DFT results

[HSE06+D3] orthorhombic indium antimonate (Cmmm): calculated Eg (direct) = 2.78 eV, calculated E_gap with SO coupling = 2.79 eV, density ρ = 6.93 g cm⁻³, energy above the convex hull of competing phases = 25 meV/atom; vs experimental value: InSbO4 (tetragonal, P42/mnm): density = 6.89 g/cm³ (calculated from lattice parameters)
[DFT-HSE06] cubic tetracalcium trialuminate (I-43m): calculated Eg (direct) = 5.62 eV
[DFT-HSE06] ullmannite-type IrSbSe (P213): calculated Eg (direct) = 2.06 eV
[DFT-HSE06] scheelite-type barium molybdate (I4₁/a): calculated Eg (direct) = 5.59 eV, calculated E_gap with SO coupling = 5.58 eV; vs experimental value: optical gap = 4.3 eV (scheelite, powder, solid-state synthesis at 900 C, crystallite size 154 nm, UV-Vis absorption), optical gap = 4.47 eV (scheelite, powder, ball-milled 30 min at 850 rpm, crystallite size 27 nm, UV-Vis absorption)